Simulation summary

r²SCAN ΔSCF on r²SCAN+rVV10 geometries predicts that a surface Hf atom (bonded to 6 O, and to O of the adsorbate; 1.6 Å below the adsorbate-free surface's top heavy atom; one of 2 alike) beside intact adsorbed Si(OEt)4 on HfO2(-111) (monoclinic, hydroxylated, 2.3 terminal OH nm⁻² + 2.3 bridging OH nm⁻²) (adsorbate coverage of 0.76 per nm²) (remark: its lab check passed, but had no case like this; less sure for a transition metal in a compound) has a core-level Hf 4f7/2 binding-energy shift (relative to the substrate's own line) of -0.01 eV, an initial-state part of the Hf 4f7/2 shift (relative to the substrate's own line) of -0.11 eV and a final-state (screening) part of the Hf 4f7/2 shift (relative to the substrate's own line) of 0.10 eV.